Simulation summary

| Compound | Case | Method | Remark | Squared thickness-mode coupling factor k_t² [%] |
|---|---|---|---|---|
| lutetium-doped wurtzite GaN (8.33% of cation sites) | (0001) film, εxx = εyy = 0%, single SQS cell (Ga44Lu4N48) | r2SCAN+rVV10 | not checked against measurements | 3.1 |
| indium-doped wurtzite Al0.83Sc0.17N (8.33% of cation sites) | 0 GPa, Al36Sc8In4N48 quasirandom supercell, single configuration | GGA-PBEsol | the same calculation in r2SCAN+rVV10 missed its lab check | 11.6 |
| erbium-doped wurtzite GaN (50% of cation sites) | 0 GPa, Ga24Er24N48 quasirandom supercell, single configuration | GGA-PBEsol | not checked against measurements | 20.4 |
| lanthanum-doped wurtzite Al0.67Sc0.33N (2.08% of cation sites) | 0 GPa, Al31Sc16LaN48 quasirandom supercell, single configuration | HSE06 hybrid DFT | the same calculation in r2SCAN+rVV10 missed its lab check | 21.0 |
| wurtzite Al0.75Sc0.25N co-doped with Zn on 8.33% of cation sites and O on 8.33% of anion sites | 0 GPa, Al32Sc12Zn4N44O4 quasirandom supercell, single configuration | GGA-PBEsol | the same calculation in r2SCAN+rVV10 missed its lab check | 19.2 |
| gadolinium-doped wurtzite AlN (16.7% of cation sites) | (0001) film, εxx = εyy = 0%, single SQS cell (Al40Gd8N48) | r2SCAN meta-GGA | the same calculation in r2SCAN+rVV10 missed its lab check | 7.2 |
| lutetium-doped wurtzite GaN (8.33% of cation sites) | 0 GPa, Ga44Lu4N48 quasirandom supercell, single configuration | r2SCAN+rVV10 | not checked against measurements | 3.1 |
| wurtzite AlN with Be on 25% of the cation sites and Hf on 25% of the cation sites | stress-free, one quasi-random Al24Be12Hf12N48 cell | r2SCAN meta-GGA | the same calculation in r2SCAN+rVV10 missed its lab check | 18.4 |
| wurtzite-phase Al0.67Sc0.33N in which 2.08% of the anions are replaced by carbon and 2.08% by oxygen | 0 GPa, Al32Sc16CN46O quasirandom supercell, single configuration | GGA-PBEsol | the same calculation in r2SCAN+rVV10 missed its lab check | 23.5 |
| lanthanum-doped wurtzite Ga0.75Sc0.25N (12.5% of cation sites) | 0 GPa, Ga30Sc12La6N48 quasirandom supercell, single configuration | r2SCAN+rVV10 | not checked against measurements | 10.8 |
| indium-doped wurtzite GaN (16.7% of cation sites) | (0001) film, εxx = εyy = -1%, single SQS cell (Ga40In8N48) | r2SCAN meta-GGA | not checked against measurements | 1.3 |
| scandium-doped wurtzite AlN (16.7% of cation sites) | (0001) film, εxx = εyy = -1%, single SQS cell (Al40Sc8N48) | r2SCAN+rVV10 | this method missed its lab check | 9.2 |
| wurtzite AlN with Ga on 16.7% of the cation sites and Gd on 16.7% of the cation sites | stress-free, one quasi-random Al32Ga8Gd8N48 cell | HSE06 hybrid DFT | the same calculation in r2SCAN+rVV10 missed its lab check | 6.9 |
| lanthanum-doped wurtzite AlN (33.3% of cation sites) | (0001) film, εxx = εyy = +3%, single SQS cell (Al32La16N48) | DFT-LDA | the same calculation in r2SCAN+rVV10 missed its lab check | 6.7 |
| (Zn, Hf)-codoped w-Al0.67Sc0.33N with Zn on 8.33% and Hf on 8.33% of cation sites | 0 GPa, Al24Sc16Hf4Zn4N48 quasirandom supercell, single configuration | r2SCAN meta-GGA | the same calculation in r2SCAN+rVV10 missed its lab check; functionals disagree widely | 27.8 |
| wurtzite AlN doped with O (6.25% of anion sites), charge-compensated by cation vacancies (2.08% of cation sites) | (0001) epilayer, biaxial strain ε∥ = -1%, cell contents Al47N45O3 | r2SCAN+rVV10 | this method missed its lab check | 5.1 |
| lanthanum-doped wurtzite Al0.67Sc0.33N (4.17% of cation sites) | 0 GPa, Al30Sc16La2N48 quasirandom supercell, single configuration | r2SCAN+rVV10 | this method missed its lab check | 18.9 |
| (Zn, W)-codoped w-AlN with Zn on 12.5% and W on 4.17% of cation sites | 0 GPa, Al40Zn6W2N48 quasirandom supercell, single configuration | DFT-LDA | the same calculation in r2SCAN+rVV10 missed its lab check | 8.7 |
| (Mg, V)-codoped w-AlN with Mg on 4.17% and V on 2.08% of cation sites | 0 GPa, Al45Mg2VN48 quasirandom supercell, single configuration | r2SCAN meta-GGA | the same calculation in r2SCAN+rVV10 missed its lab check | 6.8 |
| (Mg, Ta)-codoped w-AlN with Mg on 33.3% and Ta on 16.7% of cation sites | 0 GPa, Al24Mg16Ta8N48 quasirandom supercell, single configuration | r2SCAN+rVV10 | this method missed its lab check; functionals disagree widely | 36.5 |
| (Be, Zr)-codoped w-AlN with Be on 8.33% and Zr on 8.33% of cation sites | 0 GPa, Al40Be4Zr4N48 quasirandom supercell, single configuration | GGA-PBEsol | the same calculation in r2SCAN+rVV10 missed its lab check | 11.5 |
| w-AlN with 6.25% Si and 2.08% compensating vacancies on the cation sublattice | (0001) film, εxx = εyy = -1%, single SQS cell (Al44Si3N48) | r2SCAN+rVV10 | this method missed its lab check | 5.2 |
| gallium-doped wurtzite Al0.75Sc0.25N (16.7% of cation sites) | 0 GPa, Al28Sc12Ga8N48 quasirandom supercell, single configuration | r2SCAN meta-GGA | the same calculation in r2SCAN+rVV10 missed its lab check | 11.9 |
| wurtzite AlN with B on 25% of the cation sites, with the dopants confined to every second basal plane | stress-free, Al36B12N48 cell | HSE06 hybrid DFT | the same calculation in r2SCAN+rVV10 missed its lab check | 6.3 |
| (Zn, W)-codoped w-AlN with Zn on 25% and W on 8.33% of cation sites | 0 GPa, Al32Zn12W4N48 quasirandom supercell, single configuration | r2SCAN meta-GGA | the same calculation in r2SCAN+rVV10 missed its lab check; the gap is narrow, which makes responses unsure | 4.7 |
| wurtzite GaN with Lu on 16.7% of the cation sites | (0001) film at -1% biaxial strain, one quasi-random Ga40Lu8N48 cell | DFT-LDA | not checked against measurements | 3.2 |
| calcium-doped wurtzite ZnO (16.7% of cation sites) | 0 GPa, Zn40Ca8O48 quasirandom supercell, single configuration | GGA-PBEsol | not checked against measurements | 13.0 |
| boron-doped wurtzite AlN (4.17% of cation sites) | (0001) film, εxx = εyy = -1%, single SQS cell (Al46B2N48) | GGA-PBEsol | the same calculation in r2SCAN+rVV10 missed its lab check | 5.2 |
| wurtzite AlN with Sc on 20.8% of the cation sites | stress-free, one quasi-random Al38Sc10N48 cell | HSE06 hybrid DFT | the same calculation in r2SCAN+rVV10 missed its lab check | 13.8 |
| wurtzite Al0.75Sc0.25N with Zn on 8.33% of the cation sites and Ti on 8.33% of the cation sites | stress-free, one quasi-random Al28Sc12Ti4Zn4N48 cell | r2SCAN+rVV10 | this method missed its lab check | 17.5 |
| (Zn, Ti)-codoped w-GaN with Zn on 16.7% and Ti on 16.7% of cation sites | 0 GPa, Ga32Zn8Ti8N48 quasirandom supercell, single configuration | HSE06 hybrid DFT | not checked against measurements | 2.1 |
| (Ca, Hf)-codoped w-GaN with Ca on 8.33% and Hf on 8.33% of cation sites | (0001) film, εxx = εyy = 0%, single SQS cell (Ga40Ca4Hf4N48) | GGA-PBEsol | not checked against measurements | 3.6 |